Crystal, Functional, Remark, Solute segregation energy from the preferred site in bulk tungsten (negative for binding) [eV]
Mo GB diffusion in bcc W (along the Σ3(112)[1-10] STGB), RPBE, the same calculation in r2SCAN missed its lab check, -0.04